First-principles data

Formula & Symmetry & System & Functional & Result \\
\hline
Cl1 I2 Li3 & Imm2, orthorhombic & (001)-plane biaxial strain: -0.75% & r2SCAN & lowest optical phonon at the zone centre (negative if imaginary) 44.62 cm⁻¹; mean electronic relative permittivity 2.905; long-wavelength refractive index (mean over directions) 1.704 \\
C1 Hf3 Si1 & Cmcm, orthorhombic & - & MACE-MPA-0 (machine-learned potential) & lowest optical phonon at the zone centre (negative if imaginary) 83.61 cm⁻¹ \\